DFT results

formula	symmetry	method	result
ScHf₂NbC₄	#10	r2SCAN	elastic constant C44 187 GPa; elastic constant C55 191 GPa; elastic constant C66 183 GPa; elastic constant C15 -15.6 GPa; elastic constant C25 11.6 GPa; elastic constant C35 -2.7 GPa
PbInGaF₆	#149	r2SCAN	Eg (r2SCAN, no SOC) 3.53 eV
VPd₅Pt₂	#55	r2SCAN	V 3d PDOS at EF (states/eV/V atom) 1.43; Pd 4d PDOS at EF (states/eV/Pd atom) 0.77; Pt 5d PDOS at EF (states/eV/Pt atom) 0.89
Mg₂B₂₄C	#118	GW (G0W0@r2SCAN)	calculated smallest direct band-gap energy Eg,dir 3.59 eV; VBM quasiparticle weight Z 0.80; quasiparticle weight at the conduction band minimum 0.81